r2SCAN gives Cs<sub>2</sub>BaMnBr<sub>6</sub> (space group P-3m1) (remark: without LO-TO splitting) a highest-frequency Γ mode without LO–TO splitting of 179 cm^-1.

HSE06 gives Cd4SSe3 (space group P-4m2) a calculated direct gap E<sub>g</sub>,dir of 1.623 eV.